DFT results

Calculations on the (101) AgSn4 surface (P4/nbm) (8.8 Å film) with SOGGA yield a computed band gap of 0.00 eV.

Calculations on a neutral missing Mg atom in MgPb2Se3 (P-3m1) (48-atom cell, from the pure elements) with HSE06 (remark: doubtful: it includes the strain energy of another functional's geometry) yield a formation energy of 3.93 eV.

Calculations on the (110) Cd2HgTe3 surface (Cmc21) (13.8 Å film) with r2SCAN+rVV10 yield a surface energy of 0.28 J/m2.

Calculations on a slab cut parallel to the (10-10) plane of HfRhAs (about 11 Å thick (on the ordered crystal's own axes)) with r2SCAN yield a density of states within about 0.2 eV of the Fermi level of 0.620 states/eV per atom.